Relaxed structures from a DFT study of interstitial N in GaAs (F-43m)

They can include metastable forms and reference structures, such as a clean host or a free molecule. Learned potentials proposed many of the starting structures, and made any amorphous part.

A periodic cell (As128Ga128N, net moment 1 μB), relaxed in HSE06:
257
Lattice="-11.367 11.367 11.367 11.367 -11.367 11.367 11.367 11.367 -11.367" pbc="T T T"
Ga 11.374 8.538 -8.532
As 7.156 7.141 -7.112
As 12.788 7.116 -7.107
As 9.961 9.965 -7.108
As 7.104 12.788 -7.104
Ga 5.767 5.74 -5.672
Ga 11.376 5.694 -5.682
Ga 17.016 5.699 -5.684
Ga 8.555 8.553 -5.679
Ga 5.684 11.365 -5.685
Ga 8.521 14.21 -5.679
As 7.142 4.274 -4.251
As 12.788 4.267 -4.258
As 4.276 7.103 -4.265
As 9.96 7.117 -4.258
As 15.612 7.119 -4.258
As 7.108 9.949 -4.261
As 18.41 4.286 -4.239
Ga 5.662 14.215 -2.858
Ga 11.376 2.844 -2.832
Ga 17.016 2.841 -2.826
Ga 5.767 2.853 -2.785
Ga 2.85 5.678 -2.847
Ga 8.55 5.694 -2.831
Ga 14.202 5.69 -2.835
Ga 5.685 8.527 -2.841
Ga 11.371 8.536 -2.832
Ga 8.519 11.371 -2.836
As 7.156 1.413 -1.384
As 12.788 1.418 -1.409
As 18.434 1.423 -1.4
As 4.276 4.26 -1.422
As 9.96 4.267 -1.408
As 15.612 4.267 -1.406
As 7.106 7.103 -1.422
As 12.79 7.114 -1.411
As 4.245 9.942 -1.435
As 9.942 9.949 -1.412
As 7.067 12.786 -1.441
As 4.248 15.645 -1.436
Ga 11.374 -0.007 0.013
Ga 17.029 -0.007 0.016
Ga 2.848 2.838 -0.009
Ga 8.555 2.846 0.027
Ga 14.199 2.844 0.015
Ga 19.886 2.838 -0.006
Ga 5.685 5.684 0.002
Ga 11.371 5.693 0.011
Ga 2.835 8.518 -0.007
Ga 8.513 8.528 0.002
Ga 0.009 11.365 -0.01
Ga 5.649 11.367 -0.016
Ga 2.835 14.22 -0.011
Ga 8.472 14.21 -0.028
Ga 5.667 17.058 -0.007
As 1.422 -1.41 1.408
As 12.789 -1.434 1.431
As 4.267 1.42 1.414
As 9.961 1.417 1.44
As 15.62 1.422 1.433
As 21.308 1.418 1.414
As 1.419 4.249 1.413
As 7.108 4.264 1.423
As 12.786 4.271 1.434
As -1.407 7.092 1.416
As 4.245 7.09 1.416
As 9.942 7.114 1.424
As 1.421 9.941 1.416
As 7.043 9.922 1.397
As -1.404 12.79 1.413
As 4.246 12.793 1.415
As 9.842 12.751 1.371
As 7.077 15.636 1.415
As 1.416 15.653 1.398
As -1.408 18.485 1.408
Ga 5.662 -2.826 2.835
Ga 2.84 0.006 2.836
Ga 8.521 -0.004 2.84
Ga 14.207 -0.006 2.848
Ga 19.888 -0.001 2.838
Ga 0.003 2.828 2.837
Ga 5.684 2.84 2.84
Ga 17.051 2.843 2.844
Ga -2.812 5.656 2.838
Ga 2.832 5.669 2.84
Ga 8.519 5.689 2.846
Ga 14.215 5.693 2.846
Ga 0.009 8.515 2.84
Ga 5.649 8.509 2.842
Ga 8.448 11.334 2.809
Ga -2.813 11.36 2.835
Ga 2.835 11.365 2.84
Ga 0.01 14.219 2.831
Ga 5.665 14.21 2.84
Ga -2.816 17.06 2.835
Ga 2.835 17.062 2.831
Ga 11.37 2.847 2.855
Ga 11.358 8.531 2.854
As 9.842 9.896 4.226
As 7.067 -4.242 4.265
As 4.253 -1.408 4.263
As 9.941 -1.428 4.259
As 15.634 -1.428 4.262
As 1.425 1.421 4.263
As 7.104 1.421 4.263
As 12.792 1.421 4.263
As -1.405 4.244 4.267
As 4.253 4.25 4.262
As 9.941 4.27 4.266
As 15.634 4.269 4.264
As -4.211 7.068 4.27
As 1.421 7.093 4.266
As 7.067 7.084 4.261
As 12.79 7.117 4.262
As -1.404 9.938 4.265
As 4.246 9.94 4.268
As -4.22 12.788 4.263
As 1.419 12.788 4.263
As 7.081 12.788 4.263
As -1.404 15.637 4.261
As 4.246 15.636 4.258
Ga 11.097 11.519 5.532
Ga 14.215 -2.851 5.68
Ga 2.832 -2.827 5.686
Ga 8.519 -2.848 5.679
Ga 0.003 0.014 5.688
Ga 5.684 0.002 5.685
Ga 11.37 -0.005 5.67
Ga 2.84 2.836 5.69
Ga 8.521 2.846 5.685
Ga 14.207 2.848 5.678
Ga -5.686 5.697 5.685
Ga 0.007 5.671 5.691
Ga 5.662 5.668 5.69
Ga 11.361 5.697 5.68
Ga -2.816 8.515 5.691
Ga 2.835 8.514 5.695
Ga 8.472 8.497 5.685
Ga -5.629 11.367 5.684
Ga 0.01 11.357 5.694
Ga 5.665 11.365 5.685
Ga -2.813 14.216 5.69
Ga 2.835 14.21 5.685
Ga 8.448 14.242 5.717
As 9.942 -4.272 7.102
As 1.419 -1.407 7.113
As 7.108 -1.422 7.102
As 12.786 -1.429 7.091
As -1.426 1.424 7.112
As 4.267 1.422 7.111
As 9.962 1.425 7.086
As 15.62 1.42 7.092
As -4.267 4.269 7.108
As 1.422 4.252 7.117
As 7.1 4.266 7.111
As 12.789 4.276 7.094
As -1.408 7.09 7.117
As 4.248 7.089 7.119
As 9.941 7.123 7.095
As -4.234 9.938 7.113
As 1.416 9.923 7.128
As 7.077 9.94 7.11
As -1.404 12.786 7.112
As 4.246 12.783 7.11
As -6.986 12.791 7.175
As 9.842 12.824 7.155
Ga 11.379 8.619 8.432
Ga 8.513 -5.686 8.523
Ga 11.371 -2.851 8.514
Ga 5.685 -2.843 8.523
Ga 2.848 0.004 8.535
Ga 8.555 -0.004 8.498
Ga 14.199 -0.002 8.51
Ga -0.005 2.838 8.539
Ga 5.681 2.843 8.539
Ga 11.374 2.849 8.513
Ga -2.839 5.681 8.537
Ga 8.528 5.695 8.523
Ga 14.204 5.71 8.508
Ga -5.684 8.531 8.519
Ga 5.667 8.518 8.533
Ga -2.816 11.36 8.535
Ga 2.835 11.356 8.537
Ga 2.837 5.667 8.552
Ga 0.009 8.487 8.564
Ga 8.472 11.365 8.554
As 9.942 -7.107 9.937
As 7.106 -4.261 9.947
As 12.79 -4.272 9.937
As 4.276 -1.418 9.948
As 9.96 -1.426 9.934
As 7.156 1.428 9.91
As 12.788 1.424 9.935
As 9.959 4.275 9.932
As -4.268 7.106 9.944
As 7.099 7.102 9.948
As 12.776 7.164 9.887
As -7.118 9.965 9.913
As 9.941 9.956 9.928
As 1.423 1.42 9.959
As 4.249 4.244 9.979
As -1.426 4.253 9.965
As 1.409 7.045 10.005
As -1.408 9.933 9.96
As 4.248 9.931 9.962
Ga 5.767 -0.012 11.31
Ga 11.376 5.722 11.329
Ga -8.53 8.542 11.341
Ga 5.685 -5.686 11.366
Ga 11.371 -5.695 11.358
Ga 8.55 -2.852 11.357
Ga 2.849 -2.837 11.372
Ga -0.009 0.012 11.373
Ga 2.824 2.822 11.419
Ga 8.551 2.849 11.357
Ga 5.683 5.678 11.373
Ga -2.839 8.514 11.37
Ga 2.837 8.499 11.384
Ga 8.528 8.528 11.356
Ga -5.686 11.366 11.354
Ga 0.012 5.59 11.461
As 4.381 1.417 12.717
As 7.108 -7.107 12.787
As 4.276 -4.261 12.791
As 1.421 -1.414 12.795
As 7.142 -1.432 12.777
As 7.133 4.271 12.78
As -7.119 7.12 12.773
As -1.426 7.086 12.798
As 4.249 7.071 12.807
As -4.267 9.943 12.781
As 7.1 9.939 12.785
As 1.361 4.1 12.951
Ga 3.091 -0.15 14.059
Ga 5.767 -2.899 14.197
Ga 5.738 2.842 14.209
Ga 2.824 5.631 14.229
Ga -2.895 5.712 14.207
Ga -0.005 8.512 14.212
Ga 5.681 8.512 14.208
Ga -0.27 2.69 14.361
As 4.381 -1.491 15.626
N 0.362 1.42 15.629
As 2.145 1.421 15.63
As 4.381 4.333 15.633
As 1.423 7.092 15.63
As -1.525 4.313 15.666
Ga 2.824 -2.79 17.031
Ga -0.009 5.678 17.038
Ga 3.091 2.992 17.201
As 1.361 -1.258 18.308
As 4.249 -4.229 18.453
As 1.42 4.256 18.464
Ga 2.824 0.02 19.84
Ga -0.009 2.829 19.887
As 1.423 1.422 21.301
Ga -0.006 0.004 22.721

A periodic cell (As128Ga128N, charge -1), relaxed in HSE06:
257
Lattice="-11.367 11.367 11.367 11.367 -11.367 11.367 11.367 11.367 -11.367" pbc="T T T"
Ga 11.376 8.54 -8.535
As 7.157 7.141 -7.109
As 12.788 7.116 -7.107
As 9.963 9.967 -7.11
As 7.103 12.791 -7.105
Ga 5.759 5.735 -5.679
Ga 11.374 5.693 -5.682
Ga 17.016 5.702 -5.681
Ga 8.556 8.554 -5.681
Ga 5.684 11.366 -5.685
As 7.137 4.273 -4.253
As 12.788 4.27 -4.256
As 4.274 7.1 -4.268
As 9.961 7.118 -4.258
As 7.108 9.949 -4.261
As 18.412 4.29 -4.242
Ga 5.664 14.214 -2.856
Ga 5.763 2.839 -2.792
Ga 11.371 2.844 -2.834
Ga 17.021 2.843 -2.826
Ga 8.545 5.692 -2.837
Ga 14.2 5.697 -2.829
Ga 5.682 8.524 -2.845
Ga 11.371 8.536 -2.829
Ga 8.521 11.37 -2.834
As 7.157 1.412 -1.382
As 12.787 1.42 -1.411
As 18.431 1.422 -1.395
As 4.276 4.256 -1.429
As 9.958 4.269 -1.41
As 15.613 4.269 -1.407
As 7.105 7.103 -1.424
As 12.794 7.123 -1.402
As 4.243 9.94 -1.438
As 9.945 9.951 -1.41
As 7.068 12.785 -1.441
As 4.25 15.643 -1.436
Ga 11.373 -0.007 0.012
Ga 17.026 -0.004 0.02
Ga 2.843 2.834 -0.021
Ga 8.555 2.844 0.026
Ga 14.197 2.848 0.015
Ga 5.68 5.681 -0.004
Ga 11.368 5.697 0.01
Ga 2.833 8.513 -0.013
Ga 8.515 8.527 0
Ga 5.649 11.365 -0.018
Ga 2.837 14.218 -0.011
Ga 8.478 14.203 -0.022
Ga 5.67 17.056 -0.006
As 12.789 -1.433 1.43
As 18.463 -1.425 1.424
As 4.265 1.421 1.409
As 9.963 1.418 1.441
As 15.617 1.425 1.436
As 21.31 1.419 1.411
As 1.419 4.249 1.408
As 7.109 4.267 1.421
As 12.786 4.276 1.434
As -1.409 7.094 1.415
As 4.246 7.091 1.415
As 9.948 7.122 1.424
As 1.421 9.939 1.414
As 7.045 9.925 1.394
As -1.407 12.787 1.416
As 4.248 12.792 1.415
As 9.858 12.766 1.379
As 1.418 15.637 1.414
As 7.081 15.635 1.415
As -1.408 18.484 1.412
Ga 5.664 -2.827 2.836
Ga 2.84 0.006 2.831
Ga 8.518 -0.005 2.836
Ga 14.206 -0.005 2.849
Ga 19.888 0.003 2.836
Ga 0.004 2.829 2.834
Ga 5.684 2.84 2.835
Ga 17.05 2.849 2.844
Ga -2.812 5.657 2.839
Ga 2.83 5.669 2.836
Ga 8.523 5.694 2.842
Ga 14.21 5.705 2.849
Ga 0.004 8.518 2.84
Ga 5.654 8.51 2.84
Ga 11.373 8.551 2.848
Ga 8.459 11.338 2.801
Ga -2.825 11.365 2.839
Ga 2.836 11.364 2.839
Ga 0.008 14.21 2.841
Ga 5.671 14.209 2.842
Ga -2.815 17.062 2.836
Ga 2.837 17.061 2.833
Ga 11.371 2.85 2.855
As 9.823 9.877 4.22
As 7.068 -4.243 4.265
As 4.253 -1.408 4.262
As 9.939 -1.428 4.257
As 15.631 -1.427 4.264
As 1.425 1.42 4.261
As 7.103 1.421 4.26
As 12.792 1.423 4.263
As -1.404 4.243 4.266
As 4.25 4.248 4.259
As 9.943 4.273 4.265
As 15.632 4.275 4.263
As -4.21 7.065 4.271
As 1.42 7.095 4.264
As 7.064 7.079 4.262
As 12.79 7.129 4.266
As -1.41 9.94 4.265
As 4.249 9.942 4.266
As -4.237 12.789 4.262
As 1.419 12.781 4.269
As 7.088 12.789 4.262
As -1.407 15.635 4.263
As 4.248 15.636 4.259
Ga 11.036 11.531 5.52
Ga 14.211 -2.855 5.678
Ga 2.83 -2.824 5.686
Ga 8.521 -2.849 5.681
Ga 0.002 0.016 5.688
Ga 5.684 0.002 5.685
Ga 11.369 -0.005 5.668
Ga -2.849 2.847 5.688
Ga 2.839 2.835 5.689
Ga 8.521 2.847 5.681
Ga 14.207 2.852 5.677
Ga 0.006 5.672 5.69
Ga 5.659 5.663 5.687
Ga 11.36 5.707 5.68
Ga -2.821 8.516 5.694
Ga 2.836 8.517 5.691
Ga 8.473 8.483 5.691
Ga -5.652 11.363 5.688
Ga 0.006 11.353 5.697
Ga 5.673 11.367 5.683
Ga -2.825 14.212 5.686
Ga 2.836 14.212 5.686
Ga 8.459 14.25 5.712
As 9.945 -4.273 7.099
As 4.243 -4.245 7.11
As 1.417 -1.406 7.114
As 7.108 -1.422 7.102
As 12.784 -1.43 7.09
As -1.428 1.427 7.111
As 4.264 1.42 7.111
As 9.963 1.427 7.083
As 15.62 1.422 7.092
As -4.272 4.274 7.108
As 1.422 4.253 7.116
As 7.096 4.26 7.109
As 12.79 4.28 7.093
As -1.409 7.091 7.117
As 4.249 7.093 7.115
As 9.938 7.113 7.111
As -4.238 9.939 7.112
As 1.416 9.922 7.129
As 7.081 9.94 7.111
As -1.41 12.786 7.111
As 4.249 12.784 7.109
As -6.993 12.816 7.16
As 9.823 12.831 7.173
Ga 8.515 -5.683 8.523
Ga 14.209 -5.711 8.497
Ga 11.371 -2.855 8.514
Ga 5.682 -2.838 8.527
Ga 2.844 0.006 8.539
Ga 8.556 -0.002 8.497
Ga 14.197 -0.002 8.508
Ga -0.005 2.838 8.541
Ga 5.682 2.839 8.537
Ga 11.376 2.852 8.51
Ga -2.84 5.681 8.539
Ga 2.838 5.673 8.546
Ga 8.525 5.688 8.521
Ga 14.207 5.713 8.51
Ga -5.692 8.533 8.517
Ga 5.67 8.519 8.531
Ga 11.398 8.582 8.469
Ga -2.821 11.357 8.535
Ga 2.836 11.36 8.534
Ga 0.009 8.485 8.566
Ga 8.473 11.359 8.567
As 9.948 -7.108 9.929
As 7.105 -4.259 9.948
As 12.794 -4.281 9.927
As 9.961 -1.426 9.933
As 7.157 1.425 9.91
As 12.788 1.424 9.934
As 9.959 4.272 9.934
As -4.272 7.108 9.943
As 7.101 7.103 9.947
As 12.777 7.128 9.922
As 9.938 9.94 9.938
As -7.134 9.971 9.899
As 4.274 -1.415 9.951
As 1.42 1.422 9.961
As -1.428 4.253 9.965
As 4.254 4.254 9.967
As 1.408 7.044 10.006
As -1.409 9.933 9.96
As 4.249 9.936 9.958
Ga 5.759 -0.004 11.315
Ga -8.527 8.541 11.338
Ga -5.694 11.361 11.343
Ga 11.36 11.37 11.344
Ga 8.523 -8.526 11.357
Ga 5.68 -5.679 11.37
Ga 11.368 -5.693 11.353
Ga 2.842 -2.814 11.394
Ga 8.545 -2.846 11.358
Ga -0.007 0.009 11.388
Ga 11.374 -0.001 11.358
Ga 2.831 2.837 11.404
Ga 8.552 2.848 11.356
Ga 5.687 5.68 11.371
Ga 11.377 5.701 11.35
Ga -2.84 8.512 11.369
Ga 2.838 8.505 11.378
Ga 8.525 8.53 11.363
Ga 0.012 5.586 11.465
As 4.38 1.442 12.7
As 7.109 -7.104 12.784
As 4.276 -4.254 12.794
As 1.447 -1.372 12.821
As 7.137 -1.43 12.778
As 7.141 4.275 12.776
As -7.117 7.12 12.774
As -1.428 7.085 12.798
As 4.254 7.084 12.797
As -4.271 9.943 12.777
As -9.944 9.958 12.771
As 1.375 4.107 12.943
Ga 3.062 -0.011 14.122
Ga 5.763 -2.891 14.211
Ga 5.731 2.854 14.197
Ga 2.831 5.647 14.214
Ga -2.889 5.706 14.215
Ga -0.005 8.51 14.213
Ga 5.682 8.514 14.212
Ga -0.197 2.673 14.378
As 4.374 -1.476 15.601
N 0.333 1.414 15.637
As 4.38 4.35 15.609
As 1.42 7.09 15.629
As -1.509 4.305 15.651
As 2.088 1.031 16.02
Ga 2.808 -2.742 17.031
Ga -0.007 5.663 17.041
Ga 5.673 -5.659 17.057
Ga 3.062 2.929 17.062
As 1.291 -1.286 18.336
As 4.233 -4.215 18.447
As 1.447 4.23 18.423
Ga 2.808 0.02 19.793
Ga 0.006 2.836 19.866
As 1.423 1.418 21.288

A periodic cell (As128Ga128N, charge +1), relaxed in DD-r2SCAN (8.6% exact exchange):
257
Lattice="-11.3152 11.3152 11.3152 11.3152 -11.3152 11.3152 11.3152 11.3152 -11.3152" pbc="T T T"
Ga 11.307 8.645 -8.645
As 12.723 7.183 -7.185
As 9.892 9.938 -7.108
Ga 5.655 5.655 -5.653
Ga 11.316 5.728 -5.728
Ga 8.486 8.494 -5.68
Ga 8.476 14.14 -5.655
As 12.717 4.292 -4.291
As 9.906 7.094 -4.266
As 7.067 9.899 -4.253
As 9.896 12.726 -4.25
As 18.375 4.239 -4.237
As 7.087 4.252 -4.249
As 4.235 7.055 -4.232
Ga 11.319 2.859 -2.857
Ga 5.694 2.83 -2.829
Ga 16.924 2.846 -2.843
Ga 2.828 5.634 -2.809
Ga 8.5 5.671 -2.841
Ga 14.126 5.678 -2.847
Ga 5.657 8.479 -2.83
Ga 11.313 8.501 -2.838
Ga 2.817 11.312 -2.811
Ga 8.479 11.313 -2.833
Ga 5.656 14.144 -2.826
Ga 2.838 16.982 -2.829
As 7.108 1.42 -1.419
As 12.717 1.43 -1.427
As 18.318 1.424 -1.42
As 4.285 4.252 -1.412
As 9.913 4.26 -1.424
As 15.526 4.261 -1.423
As 1.415 7.058 -1.407
As 7.089 7.082 -1.42
As 12.724 7.089 -1.422
As 4.246 9.897 -1.414
As 9.898 9.907 -1.419
As 1.413 12.735 -1.402
As 7.071 12.728 -1.416
As 4.249 15.565 -1.412
As 1.428 18.405 -1.405
Ga 5.717 -0.001 -0.001
Ga 11.319 0.001 0.001
Ga 16.917 0.001 0.001
Ga 8.514 2.84 -0.001
Ga 14.122 2.841 -0.004
Ga 19.669 2.896 -0.007
Ga 0 5.649 0.008
Ga 5.689 5.671 0.006
Ga 11.317 5.674 -0.002
Ga 16.925 5.69 -0.008
Ga 2.834 8.48 -0.002
Ga 8.492 8.497 0.002
Ga 5.657 11.316 0.001
Ga 11.31 11.313 0.001
Ga 8.496 14.131 0
Ga 2.834 14.151 0.002
Ga 2.946 2.874 0.083
As 7.108 -1.419 1.421
As 12.717 -1.427 1.43
As 18.318 -1.42 1.424
As 4.363 1.449 1.449
As 9.914 1.419 1.419
As 15.523 1.419 1.42
As 1.428 4.24 1.419
As 7.114 4.266 1.416
As 12.721 4.256 1.418
As 18.31 4.288 1.432
As 4.25 7.067 1.412
As 9.912 7.091 1.417
As 15.533 7.094 1.42
As 1.411 9.897 1.4
As 7.071 9.903 1.417
As 4.245 12.734 1.415
As 9.901 12.721 1.421
As 1.415 15.573 1.408
As 21.003 1.522 1.523
Ga 5.694 -2.829 2.83
Ga 16.924 -2.843 2.846
Ga 8.514 -0.001 2.84
Ga 14.122 -0.004 2.841
Ga 0.024 2.833 2.834
Ga 11.317 2.838 2.838
Ga 16.924 2.837 2.837
Ga 2.843 5.659 2.838
Ga 8.51 5.677 2.836
Ga 14.13 5.671 2.835
Ga 0.003 8.482 2.816
Ga 5.657 8.488 2.827
Ga 11.32 8.5 2.836
Ga 2.813 11.32 2.809
Ga 8.48 11.317 2.836
Ga -0.002 14.154 2.815
Ga 5.658 14.15 2.831
Ga 2.831 16.992 2.811
Ga 11.319 -2.857 2.859
Ga 19.669 -0.007 2.896
Ga 2.946 0.082 2.874
Ga 5.741 2.864 2.864
As 18.375 -4.238 4.239
As 1.428 1.418 4.24
As -1.425 4.232 4.232
As 4.263 4.245 4.245
As -4.244 7.073 4.243
As 1.409 7.064 4.234
As 7.073 7.074 4.243
As -1.404 9.9 4.226
As 4.212 9.896 4.216
As -4.222 12.736 4.229
As 1.408 12.738 4.227
As -1.411 15.582 4.222
As 4.236 15.573 4.236
As 12.717 -4.291 4.292
As 7.087 -4.25 4.252
As 4.285 -1.413 4.252
As 9.913 -1.425 4.26
As 15.526 -1.423 4.262
As 7.114 1.415 4.266
As 12.721 1.418 4.256
As 18.31 1.432 4.289
As 9.909 4.255 4.255
As 15.534 4.255 4.255
As 12.726 7.085 4.256
As 9.897 9.906 4.253
As 7.067 12.731 4.254
Ga 2.828 -2.809 5.635
Ga 0 0.008 5.649
Ga -0.001 5.646 5.647
Ga -2.806 8.48 5.64
Ga 2.813 8.484 5.648
Ga -5.618 11.308 5.637
Ga 0.002 11.319 5.643
Ga 5.602 11.324 5.619
Ga -2.816 14.158 5.646
Ga 2.812 14.162 5.64
Ga 5.655 -5.654 5.655
Ga 11.316 -5.728 5.728
Ga 8.5 -2.842 5.671
Ga 14.126 -2.848 5.678
Ga 5.69 0.006 5.671
Ga 11.317 -0.002 5.674
Ga 16.925 -0.008 5.69
Ga 2.843 2.838 5.66
Ga 8.51 2.836 5.678
Ga 14.13 2.834 5.671
Ga -5.656 5.655 5.655
Ga 5.661 5.664 5.664
Ga 11.313 5.671 5.671
Ga 8.479 8.489 5.657
Ga 11.316 11.308 5.67
Ga 8.485 14.137 5.682
As 6.983 9.881 7.015
As -7.015 12.733 7.048
As 9.906 -4.266 7.095
As 4.235 -4.232 7.055
As 1.415 -1.407 7.058
As 7.089 -1.42 7.082
As 12.724 -1.422 7.089
As 4.25 1.411 7.068
As 9.912 1.417 7.091
As 15.533 1.419 7.094
As -4.244 4.243 7.073
As 1.409 4.234 7.065
As 7.073 4.243 7.074
As 12.726 4.256 7.085
As -7.055 7.075 7.075
As -1.406 7.062 7.062
As 4.216 7.061 7.061
As 9.896 7.088 7.088
As -4.201 9.9 7.052
As 1.405 9.901 7.063
As -1.403 12.741 7.057
As 4.212 12.739 7.056
As 9.888 12.691 7.11
As 12.723 -7.185 7.183
Ga -8.355 11.258 8.435
Ga 8.33 11.327 8.405
Ga 8.486 -5.68 8.495
Ga 5.657 -2.83 8.48
Ga 11.313 -2.838 8.501
Ga 2.834 -0.002 8.481
Ga 8.492 0.002 8.497
Ga 0.003 2.815 8.482
Ga 5.657 2.827 8.488
Ga 11.32 2.836 8.501
Ga -2.806 5.64 8.48
Ga 2.813 5.648 8.485
Ga 8.479 5.657 8.49
Ga -5.579 8.458 8.458
Ga 0.002 8.479 8.479
Ga 5.606 8.478 8.479
Ga 11.332 8.499 8.499
Ga -2.802 11.318 8.477
Ga 2.807 11.322 8.478
Ga 11.307 -8.645 8.645
As 9.624 9.769 9.77
As 9.892 -7.108 9.939
As 7.067 -4.253 9.9
As 4.246 -1.414 9.897
As 9.898 -1.419 9.907
As 1.411 1.399 9.897
As 7.071 1.417 9.904
As -1.404 4.226 9.9
As 4.212 4.216 9.896
As 9.897 4.253 9.906
As 6.983 7.015 9.881
As -4.201 7.052 9.9
As 1.405 7.062 9.901
As -6.962 9.872 9.872
As -1.402 9.898 9.898
As 4.208 9.898 9.898
As -9.62 12.56 10.066
N -10.248 11.17 11.17
Ga 2.817 -2.811 11.312
Ga 8.479 -2.833 11.313
Ga 5.657 0 11.316
Ga 11.31 0.001 11.313
Ga 2.813 2.808 11.32
Ga 8.48 2.835 11.317
Ga -5.618 5.636 11.308
Ga 0.002 5.642 11.319
Ga 5.602 5.618 11.324
Ga 11.316 5.669 11.308
Ga -8.355 8.435 11.258
Ga 8.33 8.405 11.327
Ga -2.802 8.476 11.318
Ga 2.807 8.477 11.322
Ga 10.552 11.292 11.292
As -9.62 10.066 12.56
As 9.896 -4.251 12.726
As 1.413 -1.402 12.735
As 7.071 -1.416 12.729
As 4.245 1.415 12.735
As 9.901 1.421 12.721
As -4.222 4.229 12.737
As 1.408 4.227 12.738
As 7.067 4.254 12.731
As -7.015 7.048 12.733
As -1.403 7.057 12.742
As 4.212 7.056 12.739
As 9.888 7.11 12.692
Ga 8.476 -5.655 14.14
Ga 5.656 -2.827 14.144
Ga 8.495 -0.001 14.131
Ga 8.485 5.681 14.137
Ga 2.834 0.002 14.152
Ga -0.002 2.815 14.155
Ga 5.658 2.831 14.151
Ga -2.816 5.646 14.158
Ga 2.812 5.64 14.162
As 4.249 -1.412 15.565
As 1.415 1.407 15.573
As -1.411 4.221 15.582
As 4.236 4.235 15.574
Ga 2.838 -2.83 16.982
Ga 2.831 2.811 16.992
As 1.428 -1.405 18.405
